DFT results

Formula & Symmetry & System & Theory & Result & observed \\
\hline
copper cobalt aluminum oxide Cu$_4$Co$_3$AlO$_8$ & P2/m & - & r2SCAN+U with the gap of HSE06, with independent particles & film k at 248 nm 1.72; optical constant n of the film at a wavelength of 248 nm 2.76 & - \\
TiWO5 & I-4 & - & r2SCAN+U & net magnetic moment μ 0.00 μB/atom & - \\
Ge$_2$HfN$_4$ & P$\bar{3}$m1 & - & r2SCAN+rVV10 & E$_f$ -0.74 eV/atom & - \\
ZnO & P42/mnm & - & r²SCAN & r2SCAN-calculated ε$_{inf}$ 4.21 & ZnO (P63mc): electronic permittivity 3.7 \\
Bi$_3$Ge$_3$LaS$_3$Se$_9$ & R3c & - & r²SCAN & shear modulus 22 GPa; tensile modulus 54 GPa & - \\
AlBCaO$_4$ & P6$_3$ & - & r²SCAN & net magnetic moment μ 0.00 μB/atom & - \\
Co4Si7P & P-43m & spin-orbit: if heavy & phonons alone in r2SCAN, at 300 K & intrinsic (phonon-limited) resistivity ρ at 300 K 10.43 μΩ-cm; conduction-electron mean free path at 300 K calculated with r2SCAN plus any correction for spin-orbit interaction 12.9 nm & - \\
indium gallium aluminum selenide In$_2$GaAlSe$_4$ & P3m1 & - & DD-RSH-CAM with spin-orbit coupling & calculated energy by which the lowest direct gap exceeds the band gap with the DD-RSH-CAM functional 0.00 eV & - \\